Simulation summary

HSE06 run on Ta₃WIr₄ (space group No. 47), Cu_Ir center (next to 4 Ir and 8 Ta), 1 in 16 finished: substitutional energy = 1.7 eV
BEEF-vdW run on MoCu₃Se₄ (space group No. 215), S_Se center, 1 in 16 (remark: doubtful: it includes the strain energy of another functional's geometry) finished: substitutional energy = -0.3 eV